Computed values

PET-OMAD-S+D3(BJ) (machine-learned potential) gives LuRbTe2 [R-3m] a formation energy per atom of -1.16 eV/atom.
r2SCAN meta-GGA gives AlIn3N2PAs [Cm] a formation energy per atom of -0.23 eV/atom.
HSE06 hybrid DFT gives BiGaCo2Nb2 [I-42d] a formation energy per atom of -0.09 eV/atom.
DFT-LDA predicts that ZrHgCu2Se2Te2 [Fmm2] has a formation energy per atom of -0.36 eV/atom.
r2SCAN meta-GGA gives Ru3W5 [P-4m2] a formation energy per atom of 0.11 eV/atom.
DFT (PBEsol) gives Hf2TiAl [P4/mmm] a formation energy per atom of -0.24 eV/atom.
HSE06 hybrid DFT predicts that PtTi6Te2 [P-62m] (remark: doubtful: it includes the strain energy of another functional's geometry) has a formation energy per atom of -0.65 eV/atom.
HSE06 hybrid DFT gives GaVHf [Imma] a formation energy per atom of -0.37 eV/atom.
WC predicts that NbRh3Ge2 [P4/mmm] (remark: doubtful: it includes the strain energy of another functional's geometry) has a formation energy per atom of -0.43 eV/atom.
HSE06 hybrid DFT predicts that NbCo4Ga [F-43m] has a formation energy per atom of 0.36 eV/atom.
MACE-MPA-0 (machine-learned potential) gives Zn5CuIr2 [I4/mmm] a formation energy per atom of -0.20 eV/atom.
PET-OMAD-S (machine-learned potential) predicts that Ga3In2As4Sb [R3m] has a formation energy per atom of -0.18 eV/atom.